| compound | space group | method | result |
|---|---|---|---|
| CoSe | Pmmn | r2SCAN + SOC | Co orbital magnetic moment (spin quantization axis along [1 −0.26 0]) 0.102 Bohr magnetons; Co orbital magnetic moment (spin quantization axis along [0.29 1 0]) 0.080 Bohr magnetons |
| SrMnHfN3 | P2_1/m | r2SCAN + SOC | Mn orbital magnetic moment (spin quantization axis along [0.60 0 1]) -0.001 Bohr magnetons |
| Fe14IrGe | Cmmm | r2SCAN + SOC | m_L(Ir) with spins along the c direction 0.091 Bohr magnetons; Ir orbital magnetic moment (spin quantization axis along a) 0.073 Bohr magnetons |
| Ni5Rh6Pt | Cmmm | r2SCAN + SOC | m_L(Pt) with spins along the c direction 0.090 Bohr magnetons; Pt orbital magnetic moment (spin quantization axis along b) 0.063 Bohr magnetons |
| VIr2Zn2 | Cmmm | r2SCAN + SOC | Ir orbital magnetic moment (spin quantization axis along b) 0.002 Bohr magnetons; m_L(V) with spins along the c direction 0.026 Bohr magnetons; m_L(Ir) with spins along the c direction 0.018 Bohr magnetons |
| CaCrFeC2 | I-4m2 | r2SCAN + SOC | m_L(Cr) with spins along the c direction 0.014 Bohr magnetons; m_L(Fe) with spins along the c direction 0.024 Bohr magnetons |
| CuMnGeS4 | Imma | r2SCAN + SOC | m_L(Mn) with spins along the c direction 0.004 Bohr magnetons; Mn orbital magnetic moment (spin quantization axis along a) 0.003 Bohr magnetons |
| CsMnF4 | P4/n | r2SCAN + SOC | m_L(Mn) with spins along the c direction -0.004 Bohr magnetons |
| MnPd3Ga2 | P4/mmm | r2SCAN + SOC | m_L(Mn) with spins along the c direction 0.013 Bohr magnetons; Mn orbital magnetic moment (spin quantization axis along a) 0.013 Bohr magnetons |
| Mg3MnSe4 | P-43m | r2SCAN + SOC | Mn orbital magnetic moment (spin quantization axis along a) 0.011 Bohr magnetons; Mn orbital magnetic moment (spin quantization axis along b) 0.011 Bohr magnetons |
| MnCo2Zn2 | R-3m | r2SCAN + SOC | m_L(Mn) with spins along the c direction 0.018 Bohr magnetons; Mn orbital magnetic moment (spin quantization axis along a) 0.014 Bohr magnetons |
| Cr2S3 | R-3c | r2SCAN + SOC | m_L(Cr) with spins along the c direction -0.015 Bohr magnetons; Cr orbital magnetic moment (spin quantization axis along a) -0.015 Bohr magnetons |
| Ti4FeRu5 | P4/mmm | r2SCAN + SOC | m_L(Fe) with spins along the c direction 0.058 Bohr magnetons; Fe orbital magnetic moment (spin quantization axis along a) 0.061 Bohr magnetons |
| ZrMoCr4 | F-43m | r2SCAN + SOC | Cr orbital magnetic moment (spin quantization axis along b) -0.016 Bohr magnetons |
| Mn4Fe2Ga3 | P-3m1 | r2SCAN + SOC | m_L(Fe) with spins along the c direction 0.050 Bohr magnetons; Fe orbital magnetic moment (spin quantization axis along a) 0.046 Bohr magnetons |
| Ca2NiIr | R3m | r2SCAN + SOC | m_L(Ni) with spins along the c direction -0.006 Bohr magnetons; m_L(Ir) with spins along the c direction 0.043 Bohr magnetons; Ir orbital magnetic moment (spin quantization axis along a) 0.079 Bohr magnetons |
| Zr3Mn2Au | P4/mmm | r2SCAN + SOC | m_L(Mn) with spins along the c direction -0.005 Bohr magnetons; Mn orbital magnetic moment (spin quantization axis along a) 0.000 Bohr magnetons |
| NiRh2B | Pnma | r2SCAN + SOC | m_L(Rh) with spins along the c direction 0.026 Bohr magnetons; Rh orbital magnetic moment (spin quantization axis along a) 0.025 Bohr magnetons |
| FePt8Al2 | C2/m | r2SCAN + SOC | Fe orbital magnetic moment (spin quantization axis along b) 0.055 Bohr magnetons; Fe orbital magnetic moment (spin quantization axis along [0.76 0 1]) 0.061 Bohr magnetons |
| K2MnF5·H2O | P2_1/m | r2SCAN + SOC | Mn orbital magnetic moment (spin quantization axis along [0.82 0 1]) -0.005 Bohr magnetons |
| Ti5FeNi4 | P4/mmm | r2SCAN + SOC | m_L(Fe) with spins along the c direction 0.017 Bohr magnetons; Fe orbital magnetic moment (spin quantization axis along a) 0.018 Bohr magnetons |
| Cs2RbCrCl6 | Fm-3m | r2SCAN + SOC | orbital magnetic moment of chromium with spins along [1 1 −1] -0.017 Bohr magnetons; orbital magnetic moment of chromium with spins along [1 −1 0] -0.017 Bohr magnetons |
| LaMnFeC2 | I-4m2 | r2SCAN + SOC | m_L(La) with spins along the c direction -0.009 Bohr magnetons; m_L(Mn) with spins along the c direction 0.019 Bohr magnetons; m_L(Fe) with spins along the c direction 0.028 Bohr magnetons; La orbital magnetic moment (spin quantization axis along a) -0.011 Bohr magnetons; Mn orbital magnetic moment (spin quantization axis along a) 0.025 Bohr magnetons |
| MnTiS3 | R-3 | r2SCAN + SOC | m_L(Mn) with spins along the c direction 0.004 Bohr magnetons; Mn orbital magnetic moment (spin quantization axis along a) 0.005 Bohr magnetons |